Calculated properties

r2SCAN+rVV10 predicts that a vacant O site at the 180° domain wall lying in the (010) plane of the polar o-phase (Pca2₁) of Hf0.5Zr0.5O2 (with the tetragonal pattern kept and the polar layers in register, cations ordered in planes that alternate along c, at -2% biaxial strain across the polar axis, charge 0, defect at (0.25, 0.75, 0.25) of the non-polar parent's cell, 3-fold O site, one defect per 53 Å² of wall) (remark: not checked against measurements) has a defect–domain-wall binding energy (positive = attractive) of 0.140 eV and an absolute difference in defect energy between the two domains of 0.038 eV.